{"formula": "Y₈Si₅C", "sg": "I4̄", "xc": "PET-OMat-S (machine-learned potential)", "lowest optical phonon at the zone centre (negative if imaginary) [cm⁻¹]": -41.81}